Simulation summary

## FeMnO6Sr2 (space group P4/mmm, #123)
PET-OMat-S (machine-learned potential) results
lowest Γ-point phonon frequency excluding acoustic modes (imaginary reported as negative): 107.2 cm-1

## O2SnZn (space group P4/nmm, #129)
LDA results
lowest Γ-point phonon frequency excluding acoustic modes (imaginary reported as negative): -120.0 cm-1

## trigonal Te (space group P3221, #154)
PET-MAD-S 1.6+D3(BJ) (machine-learned potential) results
lowest Γ-point phonon frequency excluding acoustic modes (imaginary reported as negative): 86.62 cm-1

## NiSeSn (space group P213, #198)
MACE-MPA-0 (machine-learned potential) results
lowest Γ-point phonon frequency excluding acoustic modes (imaginary reported as negative): 74.54 cm-1

## Mg3P4Y2 (space group P-43m, #215)
MACE-MPA-0 (machine-learned potential) results
lowest Γ-point phonon frequency excluding acoustic modes (imaginary reported as negative): 94.95 cm-1

## SnGeSi2O8 (space group R3m)
rigid-ion Morse (force field) results
lowest Γ-point phonon frequency excluding acoustic modes (imaginary reported as negative): -125.6 cm-1

## Ge3Si3Sn2 (space group Cm, #8)
GFN1-xTB (tight binding) results
lowest Γ-point phonon frequency excluding acoustic modes (imaginary reported as negative): 32.58 cm-1

## Au2Br3K (space group Cmcm, #63)
PET-OMAD-S (machine-learned potential) results
lowest Γ-point phonon frequency excluding acoustic modes (imaginary reported as negative): -38.04 cm-1